* F-Si(100)(2×1) with one Si-F bond on each dimer atom, one impact of a neutral 35 eV Ar atom, incident along the normal, aimed at a point 0.1 Å from the highest Si atom, on a line that passes 0.59 Å from F 1.5 Å above the top and 0.10 Å from Si at the top, slab at 0 K: RPBE on r2SCAN geometries (remark: not checked against measurements; one trajectory, not a mean) lasting energy change (of the relaxed slab and whatever left it, at rest, over the untouched slab and the free projectile) 3.36 eV
* bare Cu(111), one impact of a neutral 75 eV Ar atom, incident along the normal, aimed at a point 0.1 Å from the highest Cu atom, on a line that passes 0.10 Å from Cu at the top and 1.36 Å from Cu 2.1 Å below the top, slab at 0 K: PBEsol on r2SCAN geometries (remark: not checked against measurements; the pseudopotentials make the closest collision's repulsion too high; a longer run might end differently; one trajectory, not a mean) lasting energy change (of the relaxed slab and whatever left it, at rest, over the untouched slab and the free projectile) 1.75 eV
* clean (100) surface of tungsten, one impact of a neutral 25 eV He atom, incident along the normal, on a line that passes 1.46 Å from W at the top and 1.59 Å from W at the top, slab at 0 K: r2SCAN+rVV10 on r2SCAN geometries (remark: not checked against measurements; one trajectory, not a mean; too near zero to tell its sign) lasting energy change (of the relaxed slab and whatever left it, at rest, over the untouched slab and the free projectile) 0.00 eV
* rearranged form of amorphous SiO2 with F, one impact of a neutral 35 eV Ar atom, incident along the normal, on a line that passes 0.56 Å from F 1.4 Å below the top and 0.92 Å from Si 2.3 Å below the top, slab at 0 K: r2SCAN+rVV10 on r2SCAN geometries (remark: not checked against measurements; one trajectory, not a mean; a learned potential made the glass) lasting energy change (of the relaxed slab and whatever left it, at rest, over the untouched slab and the free projectile) 10.49 eV